We ran r²SCAN+SOC on substitutional iridium on the silicon site (Ir_Si) in Co3 Si1 (No. 194) (1 out of 6) and found that its density of states within about 0.4 eV of the Fermi level is 1.198 states/eV per atom.

We ran vdW-DF-cx on Sc3NiZn2 (P2/m) and found that its density of states within about 0.4 eV of the Fermi level is 0.766 states/eV per atom.

We ran GGA-PBEsol on ordered PtTe1.5Se0.5 (No. 26) and found that its density of states within about 0.4 eV of the Fermi level is 0.389 states/eV per atom and its energy of mixing from PtTe2 and PtSe2 in the Pnma structure is -4.995 meV/atom.

When a neutral oxygen-site vacancy (V_O) (next to 2 Ta) in 1:2 ordered perovskite Ba3CoTa2O9 (periodic cell with 30 atoms) is calculated with r²SCAN, the density of states within about 0.4 eV of the Fermi level is 0.115 states/eV per atom, the spin polarisation near the Fermi level is -62.48 %, the net spin moment of the cell is 4.36 μB and the largest spin moment on one atom is 2.410 μB.

We ran HSE on substitutional yttrium on the thorium site (Y_Th) in Os2 Th1 (No. 227) (25% Y substitution) and found that its density of states within about 0.4 eV of the Fermi level is 0.618 states/eV per atom.

We ran DFT-LDA on Ag substituting for Al in gamma-TiAl (P4/mmm) (1 in 16) and found that its density of states within about 0.4 eV of the Fermi level is 0.935 states/eV per atom.

When substitutional manganese on the titanium site (Mn_Ti) (next to 4 Pd and 4 Ti) in Pd1 Ti2 Zn1 (No. 216) (1 out of 16) is calculated with GGA-PBEsol, the density of states within about 0.4 eV of the Fermi level is 0.875 states/eV per atom, the spin polarisation near the Fermi level is 53.94 %, the net spin moment of the cell is 19.03 μB and the largest spin moment on one atom is 3.431 μB.

We ran vdW-DF-C09 on a cobalt substitutional (Co_Cr) in bcc Cr (12.5% Co substitution) (remark: doubtful) and found that its density of states within about 0.4 eV of the Fermi level is 0.749 states/eV per atom, its spin polarisation near the Fermi level is 20.03 %, its net spin moment of the cell is 2.657 μB and its largest spin moment on one atom is 1.061 μB.

When neutral aluminum on the cobalt site (Al_Co) in Al3 Co1 (No. 136) (periodic cell with 32 atoms) is calculated with DFT-LDA, the density of states within about 0.4 eV of the Fermi level is 0.377 states/eV per atom.

We ran HSE on a neutral copper-site vacancy (V_Cu) (6-fold site) in Al2 Cu9 Y3 (No. 12) (periodic cell with 28 atoms) and found that its density of states within about 0.4 eV of the Fermi level is 0.423 states/eV per atom.

We ran HSE on neutral hydrogen at an interstitial site (H_i) in N1 Zr2 (No. 164) (periodic cell with 27 atoms) and found that its density of states within about 0.4 eV of the Fermi level is 0.541 states/eV per atom.

We ran SCAN on substitutional bismuth on the palladium site (Bi_Pd) in hexagonal PdTe (4.17% Bi substitution) (remark: doubtful) and found that its density of states within about 0.4 eV of the Fermi level is 0.468 states/eV per atom.